Simulation summary

r2SCAN on r2SCAN+rVV10 geometries gives a surface W atom (bonded to 10 W, and to O of the adsorbate; level with the adsorbate-free surface's top heavy atom; one of 3 alike) beside intact adsorbed OH on bare (110)-oriented tungsten surface (surface concentration Γ = 0.88 nm⁻²) a Bader charge of W (ground state) of 0.14 e, a Bader charge of W (with the core hole, counting its charge) of -0.41 e and a range of the initial-state W 4f7/2 shifts over the like atoms (highest less lowest) of 0.12 eV.